Simulation summary

formula & case & method & remark & quadrupole coupling C_Q of ¹⁷O [MHz] & field-gradient asymmetry η \\
\hline
amorphous InGaZnO4 cooled from the melt at 270 K/ps & O atom (bonded to 3 Ga at 1.85 to 2.02 Å), defect-free, melt-quenched sample 4 & DFT (r2SCAN) & such values missed their lab check; a learned potential made the glass & 4.51 & 0.34 \\